Calculated properties

α-MoNiO4 (C2/m), +2.4% equibiaxial strain in (001) by HISS → calculated bandgap energy 4.94 eV [observed: unstrained MoNiO4 (C2/m): band gap = 2.2 eV]
ScMnCl5 (C2/c), spins 90° spiral by HSE06 → calculated bandgap energy 4.50 eV
rhombohedral Al3GaBP5 (R3m), +1% equibiaxial strain in (10-10), other strain components zero by GW (G0W0 from PBEsol) → calculated bandgap energy 1.71 eV
Ca2AuO2I (R-3m), +1.5% biaxial strain in the (10-10) plane, other dimensions held by LDA → calculated bandgap energy 1.79 eV
HMnOBr (Pmc21), on the lattice of HMnOCl by PBEsol+DMFT → calculated bandgap energy 4.18 eV
CuScSeTe (R3m), on the lattice of CuGaSeTe by r2SCAN+rVV10 → calculated bandgap energy 0.00 eV
monoclinic CuAg2S2 (P2_1/c) by vdW-DF → calculated bandgap energy 0.00 eV
monoclinic Co8BC3 (C2/m), FM spin arrangement by HSE06 → calculated bandgap energy 0.00 eV